DFT results

Calculations on the band of the Hf-Cl stretch of Cl bonded to Hf (one mode per cell) at the reacting site after the step O-HfCl3* + H2 → O-HfHCl2* + HCl (earlier: HfCl4 binds at O-H and loses Cl as HCl) on alpha-cristobalite SiO₂ (101) surface carrying 4.9 × 10¹⁴ single silanols/cm² (simulation cell of 1.6 nm²) with rev-vdW-DF2 (remark: the product may have lower forms) yield a mean length of the stretching bonds of 2.325 Å.